Mn$_{2}$SeTe (R3m, #160)
functional: PBE
remark: not the ground state
mass density: 4.533 g/cm3
average nearest-neighbor distance ⟨d$_{NN}$⟩: 2.608 Å
lattice parameter along the a axis: 4.331 Å
c lattice constant: 21.41 Å
average Mn-site bond length (4 nearest neighbors): 2.664 Å

Pt$_{2}$In$_{3}$ (P$\bar{3}$m1, #164)
functional: PBE
remark: doubtful
mass density: 11.74 g/cm3

Na$_{2}$AgScF$_{6}$ (Fm$\bar{3}$m, #225)
functional: PBEsol
mass density: 3.211 g/cm3
average nearest-neighbor distance ⟨d$_{NN}$⟩: 2.239 Å
lattice parameter along the a axis: 8.650 Å
average Ag-site bond length (6 nearest neighbors): 2.334 Å

Zr$_{2}$SnGeO$_{8}$ (Cmm2, #35)
functional: PBEsol
mass density: 5.901 g/cm3
average nearest-neighbor distance ⟨d$_{NN}$⟩: 1.984 Å
lattice parameter along the a axis: 6.670 Å
lattice constant b: 6.691 Å

LaPt$_{4}$In (F$\bar{4}$3m, #216), biaxial ε$_{∥}$ = -1%, (001) plane
functional: PBEsol
mass density: 15.55 g/cm3
average nearest-neighbor distance ⟨d$_{NN}$⟩: 2.816 Å
shortest center-to-vertex distance in the Pt coordination polyhedron: 2.654 Å
longest Pt bond length in the first coordination shell: 2.714 Å
lattice strain perpendicular to the (001) planes: 1.215 %

Zn2PdAl (F-43m)
functional: PBEsol
mass density: 7.796 g/cm3
average nearest-neighbor distance ⟨d$_{NN}$⟩: 2.634 Å
lattice parameter along the a axis: 6.083 Å
average Zn-site bond length (8 nearest neighbors): 2.634 Å

CsKSiF$_{6}$ (F$\bar{4}$3m, #216), +1.5% strain applied along the [110] axis
functional: PBEsol
mass density: 3.325 g/cm3
average nearest-neighbor distance ⟨d$_{NN}$⟩: 2.004 Å
shortest center-to-vertex distance in the F coordination polyhedron: 1.710 Å
longest F bond length in the first coordination shell: 1.712 Å
mean transverse strain ε$_{trans}$: -0.513 %

Ag$_{2}$CoO$_{2}$ (R$\bar{3}$m, #166)
functional: PBE
mass density: 8.316 g/cm3
average nearest-neighbor distance ⟨d$_{NN}$⟩: 2.236 Å
lattice parameter along the a axis: 2.876 Å
c lattice constant: 25.64 Å
average Co-site bond length (6 nearest neighbors): 1.923 Å